Simulation summary

CaMnN2 (P63/mmc) (spins ferromagnetic) was studied in PBE, where its net magnetic moment μ equals 0.74 μ_B/atom.